Relaxed structures from a DFT study of an ordered alloy with C on 1 of 8 N sites in TiN (Fm-3m); neutral Ti8N7C cell of symmetry Fm-3m, in tension along [100]

They can include metastable forms, forms that only their symmetry keeps from distorting, and reference structures, such as a clean host or a free molecule. Many lattices were held, and may come from another functional.

The crystal with its guest (Ti8N7C), relaxed in r2SCAN with the lattice free:
{"group": "Fm-3m", "cell": {"a": 8.486}, "sites": [["C", "4a", 0, 0, 0], ["N", "4b", 0, 0, 0.5], ["N", "24d", 0, 0.25, 0.25], ["Ti", "8c", 0.25, 0.25, 0.25], ["Ti", "24e", 0, 0, 0.2475]]}

The crystal with its guest (Ti8N7C), relaxed in r2SCAN with its tensile strain held at 1% and its other strains free:
{"group": "I4/mmm", "cell": {"a": 5.99, "c": 8.571}, "sites": [["C", "2a", 0, 0, 0], ["N", "2b", 0, 0, 0.5], ["N", "4c", 0, 0.5, 0], ["N", "8f", 0.25, 0.25, 0.25], ["Ti", "4d", 0, 0.5, 0.25], ["Ti", "4e", 0, 0, 0.2466], ["Ti", "8h", 0.2478, 0.2478, 0]]}

The crystal with its guest (Ti8N7C), relaxed in r2SCAN with its tensile strain held at 2.5% and its other strains free:
{"group": "I4/mmm", "cell": {"a": 5.975, "c": 8.698}, "sites": [["C", "2a", 0, 0, 0], ["N", "2b", 0, 0, 0.5], ["N", "4c", 0, 0.5, 0], ["N", "8f", 0.25, 0.25, 0.25], ["Ti", "4d", 0, 0.5, 0.25], ["Ti", "4e", 0, 0, 0.2451], ["Ti", "8h", 0.2483, 0.2483, 0]]}

The crystal with its guest (Ti8N7C), relaxed in r2SCAN with its tensile strain held at 5% and its other strains free:
{"group": "I4/mmm", "cell": {"a": 5.951, "c": 8.911}, "sites": [["C", "2a", 0, 0, 0], ["N", "2b", 0, 0, 0.5], ["N", "4c", 0, 0.5, 0], ["N", "8f", 0.25, 0.25, 0.25], ["Ti", "4d", 0, 0.5, 0.25], ["Ti", "4e", 0, 0, 0.2415], ["Ti", "8h", 0.2492, 0.2492, 0]]}

The crystal with its guest (Ti8N7C), relaxed in r2SCAN with its tensile strain held at 7.5% and its other strains free:
{"group": "I4/mmm", "cell": {"a": 5.929, "c": 9.123}, "sites": [["C", "2a", 0, 0, 0], ["N", "2b", 0, 0, 0.5], ["N", "4c", 0, 0.5, 0], ["N", "8f", 0.25, 0.25, 0.25], ["Ti", "4d", 0, 0.5, 0.25], ["Ti", "4e", 0, 0, 0.2372], ["Ti", "8h", 0.25, 0.25, 0]]}

The crystal with its guest (Ti8N7C), relaxed in r2SCAN with its tensile strain held at 10% and its other strains free:
{"group": "I4/mmm", "cell": {"a": 5.908, "c": 9.335}, "sites": [["C", "2a", 0, 0, 0], ["N", "2b", 0, 0, 0.5], ["N", "4c", 0, 0.5, 0], ["N", "8f", 0.25, 0.25, 0.25], ["Ti", "4d", 0, 0.5, 0.25], ["Ti", "4e", 0, 0, 0.2321], ["Ti", "8h", 0.2493, 0.2493, 0.5]]}

The crystal with its guest (Ti8N7C), relaxed in r2SCAN with its tensile strain held at 12.5% and its other strains free:
{"group": "I4/mmm", "cell": {"a": 5.888, "c": 9.547}, "sites": [["C", "2a", 0, 0, 0], ["N", "2b", 0, 0, 0.5], ["N", "4c", 0, 0.5, 0], ["N", "8f", 0.25, 0.25, 0.25], ["Ti", "4d", 0, 0.5, 0.25], ["Ti", "4e", 0, 0, 0.2271], ["Ti", "8h", 0.2488, 0.2488, 0.5]]}

The crystal with its guest (Ti8N7C), relaxed in r2SCAN with its tensile strain held at 17.5% and its other strains free:
{"group": "I4/mmm", "cell": {"a": 5.849, "c": 9.971}, "sites": [["C", "2a", 0, 0, 0], ["N", "2b", 0, 0, 0.5], ["N", "4c", 0, 0.5, 0], ["N", "8f", 0.25, 0.25, 0.25], ["Ti", "4d", 0, 0.5, 0.25], ["Ti", "4e", 0, 0, 0.2198], ["Ti", "8h", 0.248, 0.248, 0.5]]}

The crystal with its guest (Ti8N7C), relaxed in r2SCAN with its tensile strain held at 20% and its other strains free:
{"group": "I4/mmm", "cell": {"a": 5.83, "c": 10.184}, "sites": [["C", "2a", 0, 0, 0], ["N", "2b", 0, 0, 0.5], ["N", "4c", 0, 0.5, 0], ["N", "8f", 0.25, 0.25, 0.25], ["Ti", "4d", 0, 0.5, 0.25], ["Ti", "4e", 0, 0, 0.2173], ["Ti", "8h", 0.2478, 0.2478, 0.5]]}

The crystal with its guest (Ti8N7C), relaxed in r2SCAN with its tensile strain held at 15% and its other strains free:
{"group": "I4/mmm", "cell": {"a": 5.868, "c": 9.759}, "sites": [["C", "2a", 0, 0, 0], ["N", "2b", 0, 0, 0.5], ["N", "4c", 0, 0.5, 0], ["N", "8f", 0.25, 0.25, 0.25], ["Ti", "4d", 0, 0.5, 0.25], ["Ti", "4e", 0, 0, 0.2229], ["Ti", "8h", 0.2483, 0.2483, 0.5]]}

The crystal with its guest (Ti8N7C), relaxed in PBEsol with the lattice free:
{"group": "Fm-3m", "cell": {"a": 8.43}, "sites": [["C", "4a", 0, 0, 0], ["N", "4b", 0, 0, 0.5], ["N", "24d", 0, 0.25, 0.25], ["Ti", "8c", 0.25, 0.25, 0.25], ["Ti", "24e", 0, 0, 0.2481]]}

The crystal with its guest (Ti8N7C), relaxed in PBEsol with its tensile strain held at 1% and its other strains free:
{"group": "I4/mmm", "cell": {"a": 5.951, "c": 8.514}, "sites": [["C", "2a", 0, 0, 0], ["N", "2b", 0, 0, 0.5], ["N", "4c", 0, 0.5, 0], ["N", "8f", 0.25, 0.25, 0.25], ["Ti", "4d", 0, 0.5, 0.25], ["Ti", "4e", 0, 0, 0.2475], ["Ti", "8h", 0.2484, 0.2484, 0]]}

The crystal with its guest (Ti8N7C), relaxed in PBEsol with its tensile strain held at 2.5% and its other strains free:
{"group": "I4/mmm", "cell": {"a": 5.937, "c": 8.641}, "sites": [["C", "2a", 0, 0, 0], ["N", "2b", 0, 0, 0.5], ["N", "4c", 0, 0.5, 0], ["N", "8f", 0.25, 0.25, 0.25], ["Ti", "4d", 0, 0.5, 0.25], ["Ti", "4e", 0, 0, 0.246], ["Ti", "8h", 0.2489, 0.2489, 0]]}

The crystal with its guest (Ti8N7C), relaxed in PBEsol with its tensile strain held at 5% and its other strains free:
{"group": "I4/mmm", "cell": {"a": 5.915, "c": 8.851}, "sites": [["C", "2a", 0, 0, 0], ["N", "2b", 0, 0, 0.5], ["N", "4c", 0, 0.5, 0], ["N", "8f", 0.25, 0.25, 0.25], ["Ti", "4d", 0, 0.5, 0.25], ["Ti", "4e", 0, 0, 0.2428], ["Ti", "8h", 0.2496, 0.2496, 0]]}

The crystal with its guest (Ti8N7C), relaxed in PBEsol with its tensile strain held at 7.5% and its other strains free:
{"group": "I4/mmm", "cell": {"a": 5.895, "c": 9.062}, "sites": [["C", "2a", 0, 0, 0], ["N", "2b", 0, 0, 0.5], ["N", "4c", 0, 0.5, 0], ["N", "8f", 0.25, 0.25, 0.25], ["Ti", "4d", 0, 0.5, 0.25], ["Ti", "4e", 0, 0, 0.2386], ["Ti", "8h", 0.2497, 0.2497, 0.5]]}

The crystal with its guest (Ti8N7C), relaxed in PBEsol with its tensile strain held at 10% and its other strains free:
{"group": "I4/mmm", "cell": {"a": 5.876, "c": 9.273}, "sites": [["C", "2a", 0, 0, 0], ["N", "2b", 0, 0, 0.5], ["N", "4c", 0, 0.5, 0], ["N", "8f", 0.25, 0.25, 0.25], ["Ti", "4d", 0, 0.5, 0.25], ["Ti", "4e", 0, 0, 0.2336], ["Ti", "8h", 0.249, 0.249, 0.5]]}

The crystal with its guest (Ti8N7C), relaxed in PBEsol with its tensile strain held at 12.5% and its other strains free:
{"group": "I4/mmm", "cell": {"a": 5.856, "c": 9.484}, "sites": [["C", "2a", 0, 0, 0], ["N", "2b", 0, 0, 0.5], ["N", "4c", 0, 0.5, 0], ["N", "8f", 0.25, 0.25, 0.25], ["Ti", "4d", 0, 0.5, 0.25], ["Ti", "4e", 0, 0, 0.2282], ["Ti", "8h", 0.2485, 0.2485, 0.5]]}

The crystal with its guest (Ti8N7C), relaxed in PBEsol with its tensile strain held at 17.5% and its other strains free:
{"group": "I4/mmm", "cell": {"a": 5.817, "c": 9.905}, "sites": [["C", "2a", 0, 0, 0], ["N", "2b", 0, 0, 0.5], ["N", "4c", 0, 0.5, 0], ["N", "8f", 0.25, 0.25, 0.25], ["Ti", "4d", 0, 0.5, 0.25], ["Ti", "4e", 0, 0, 0.2208], ["Ti", "8h", 0.2479, 0.2479, 0.5]]}

The crystal with its guest (Ti8N7C), relaxed in PBEsol with its tensile strain held at 15% and its other strains free:
{"group": "I4/mmm", "cell": {"a": 5.836, "c": 9.694}, "sites": [["C", "2a", 0, 0, 0], ["N", "2b", 0, 0, 0.5], ["N", "4c", 0, 0.5, 0], ["N", "8f", 0.25, 0.25, 0.25], ["Ti", "4d", 0, 0.5, 0.25], ["Ti", "4e", 0, 0, 0.2239], ["Ti", "8h", 0.2481, 0.2481, 0.5]]}

The crystal with its guest (Ti8N7C), relaxed in PBEsol with its tensile strain held at 20% and its other strains free:
{"group": "I4/mmm", "cell": {"a": 5.798, "c": 10.116}, "sites": [["C", "2a", 0, 0, 0], ["N", "2b", 0, 0, 0.5], ["N", "4c", 0, 0.5, 0], ["N", "8f", 0.25, 0.25, 0.25], ["Ti", "4d", 0, 0.5, 0.25], ["Ti", "4e", 0, 0, 0.2178], ["Ti", "8h", 0.2476, 0.2476, 0.5]]}

The crystal with its guest (Ti8N7C), relaxed in RPBE with the lattice free:
{"group": "Fm-3m", "cell": {"a": 8.566}, "sites": [["C", "4b", 0, 0, 0.5], ["N", "4a", 0, 0, 0], ["N", "24d", 0, 0.25, 0.25], ["Ti", "8c", 0.25, 0.25, 0.25], ["Ti", "24e", 0, 0, 0.2526]]}

The crystal with its guest (Ti8N7C), relaxed in RPBE with its tensile strain held at 1% and its other strains free:
{"group": "I4/mmm", "cell": {"a": 6.046, "c": 8.652}, "sites": [["C", "2a", 0, 0, 0], ["N", "2b", 0, 0, 0.5], ["N", "4c", 0, 0.5, 0], ["N", "8f", 0.25, 0.25, 0.25], ["Ti", "4d", 0, 0.5, 0.25], ["Ti", "4e", 0, 0, 0.2465], ["Ti", "8h", 0.2478, 0.2478, 0]]}

The crystal with its guest (Ti8N7C), relaxed in RPBE with its tensile strain held at 2.5% and its other strains free:
{"group": "I4/mmm", "cell": {"a": 6.03, "c": 8.781}, "sites": [["C", "2a", 0, 0, 0], ["N", "2b", 0, 0, 0.5], ["N", "4c", 0, 0.5, 0], ["N", "8f", 0.25, 0.25, 0.25], ["Ti", "4d", 0, 0.5, 0.25], ["Ti", "4e", 0, 0, 0.2447], ["Ti", "8h", 0.2483, 0.2483, 0]]}

The crystal with its guest (Ti8N7C), relaxed in RPBE with its tensile strain held at 5% and its other strains free:
{"group": "I4/mmm", "cell": {"a": 6.006, "c": 8.995}, "sites": [["C", "2a", 0, 0, 0], ["N", "2b", 0, 0, 0.5], ["N", "4c", 0, 0.5, 0], ["N", "8f", 0.25, 0.25, 0.25], ["Ti", "4d", 0, 0.5, 0.25], ["Ti", "4e", 0, 0, 0.2409], ["Ti", "8h", 0.2493, 0.2493, 0]]}

The crystal with its guest (Ti8N7C), relaxed in RPBE with its tensile strain held at 7.5% and its other strains free:
{"group": "I4/mmm", "cell": {"a": 5.982, "c": 9.209}, "sites": [["C", "2a", 0, 0, 0], ["N", "2b", 0, 0, 0.5], ["N", "4c", 0, 0.5, 0], ["N", "8f", 0.25, 0.25, 0.25], ["Ti", "4d", 0, 0.5, 0.25], ["Ti", "4e", 0, 0, 0.2361], ["Ti", "8h", 0.2499, 0.2499, 0.5]]}

The crystal with its guest (Ti8N7C), relaxed in RPBE with its tensile strain held at 10% and its other strains free:
{"group": "I4/mmm", "cell": {"a": 5.962, "c": 9.423}, "sites": [["C", "2a", 0, 0, 0], ["N", "2b", 0, 0, 0.5], ["N", "4c", 0, 0.5, 0], ["N", "8f", 0.25, 0.25, 0.25], ["Ti", "4d", 0, 0.5, 0.25], ["Ti", "4e", 0, 0, 0.2312], ["Ti", "8h", 0.2492, 0.2492, 0.5]]}

The crystal with its guest (Ti8N7C), relaxed in RPBE with its tensile strain held at 12.5% and its other strains free:
{"group": "I4/mmm", "cell": {"a": 5.941, "c": 9.637}, "sites": [["C", "2a", 0, 0, 0], ["N", "2b", 0, 0, 0.5], ["N", "4c", 0, 0.5, 0], ["N", "8f", 0.25, 0.25, 0.25], ["Ti", "4d", 0, 0.5, 0.25], ["Ti", "4e", 0, 0, 0.2262], ["Ti", "8h", 0.2487, 0.2487, 0.5]]}

The crystal with its guest (Ti8N7C), relaxed in RPBE with its tensile strain held at 17.5% and its other strains free:
{"group": "I4/mmm", "cell": {"a": 5.9, "c": 10.066}, "sites": [["C", "2a", 0, 0, 0], ["N", "2b", 0, 0, 0.5], ["N", "4c", 0, 0.5, 0], ["N", "8f", 0.25, 0.25, 0.25], ["Ti", "4d", 0, 0.5, 0.25], ["Ti", "4e", 0, 0, 0.2195], ["Ti", "8h", 0.248, 0.248, 0.5]]}

The crystal with its guest (Ti8N7C), relaxed in RPBE with its tensile strain held at 15% and its other strains free:
{"group": "I4/mmm", "cell": {"a": 5.92, "c": 9.851}, "sites": [["C", "2a", 0, 0, 0], ["N", "2b", 0, 0, 0.5], ["N", "4c", 0, 0.5, 0], ["N", "8f", 0.25, 0.25, 0.25], ["Ti", "4d", 0, 0.5, 0.25], ["Ti", "4e", 0, 0, 0.2223], ["Ti", "8h", 0.2483, 0.2483, 0.5]]}
